Simulation summary

Q: What does HSE06 give for EuHg3 (P6_3/mmc, no. 194) (remark: not the ground state; doubtful: it includes the strain energy of another functional's geometry)?
A: The enthalpy of formation is -0.42 eV per atom.

Task: estimate the r2SCAN+rVV10 result for Pd on the Ag site (Pd(Ag)) (next to 8 Ag and 4 Ga) in Ag6GaSn (P4/mmm, no. 123) (sublattice concentration 1/24).
Answer: electronic DOS in a window of about ±0.4 eV centered on the Fermi energy 0.297 states/eV per atom

Q: What does HISS give for SrLa2S2F4 (I4/mmm, no. 139)?
A: The calculated E_g (direct) is 3.134 eV.

Task: estimate the r²SCAN result for a (10-10)-oriented film of RhIn2 (ca. 13 Å thick).
Answer: electronic DOS in a window of about ±0.2 eV centered on the Fermi energy 0.450 states/eV per atom

Q: What does PBEsol give for MgLaYAl (F-43m, no. 216)?
A: The electronic DOS in a window of about ±0.2 eV centered on the Fermi energy is 0.698 states/eV per atom, the Fermi velocity averaged over the Fermi surface is 2.741 10⁵ m/s, the shear modulus (VRH average) is 31.88 GPa, the Young's modulus (Voigt–Reuss–Hill average) is 79.09 GPa, the stiffness matrix element C11 is 70.85 GPa and the stiffness matrix element C12 is 40.77 GPa.

Q: What does PET-OMAD-S (machine-learned potential) give for Al4NAsBiSb (Pm)?
A: The enthalpy of formation is -0.23 eV per atom.

Q: What does PBEsol give for InSn (Pmmn, no. 59)?
A: The enthalpy of formation is 0.00 eV per atom.

Task: estimate the PBEsol result for Re on the Ga site (Re(Ga)) in hexagonal InGaO3 (P6_3/mmc, no. 194) (x_Re = 12.5%) (remark: doubtful: the moment doesn't fit the electron count, so bands are partly filled on this k-mesh).
Answer: net magnetic moment of the simulation cell (spin only) 3.434 Bohr magnetons and maximum spin magnetic moment on a single atom 2.509 Bohr magnetons

Task: estimate the EAM (force field) result for Co11Cu3 (P-6m2).
Answer: incompressibility 167 GPa

Q: What does r²SCAN give for Ni3AuIn2 (P-6m2, no. 187)?
A: The electronic DOS in a window of about ±0.4 eV centered on the Fermi energy is 0.672 states/eV per atom.

Q: What does PBEsol give for the (001) surface of BaTeO4 (P21/c) (20.3 Å film)?
A: The conduction band minimum below the vacuum level is 3.03 eV.

Q: What does MACE-MPA-0 (machine-learned potential) give for Sc4Mn4Si3Ge (Pm)?
A: The shear modulus (VRH average) is 53.50 GPa, the Young's modulus (Voigt–Reuss–Hill average) is 133.5 GPa, the Γ-point frequency of the computational cell's topmost phonon branch is 339.4 1/cm, the mixing energy relative to ScMnSi and ScMnGe in the Pnma structure is 0.835 meV atom⁻¹, the ν_H is 0.248 and the longitudinal sound speed in the polycrystalline material is 5.764 km s⁻¹.